Computed values

According to SCAN, tetragonal Sr₃STe₂ (space group I4/mmm) (remark: doubtful: it includes the strain energy of another functional's geometry) has an enthalpy of formation of -2.08 eV/atom.
At the r2SCAN level, GeSnSe2 (space group P4/mmm) shows a softest optical mode frequency at q = 0 (negative if unstable) of -127.0 cm⁻¹.
According to r2SCAN, CaNiOS (space group Cmc21) has an average volume per atom of 15.7 Å³/atom.
According to r²SCAN+rVV10, trigonal SnBi₄S₇ (space group P3̄m1) (-1.2% [112̄0] uniaxial strain) has a mean transverse normal strain of 0.405 %.